Computed values

orthorhombic Ni3 Se4 Tl2 (Fmmm, orthorhombic) (+3.6% shear deformation between [010] and [100]) was studied in HSE06, where its nearest-neighbor distance averaged over all atoms equals 2.568 angstrom, its smallest first-neighbour distance of thallium equals 3.437 angstrom and its longest Tl–X distance (X = first-shell neighbor) equals 3.876 angstrom.
Within SOGGA, monoclinic Cd1 Zr4 (C2/m, monoclinic) is found to have a ΔH_f of -0.04 eV atom⁻¹.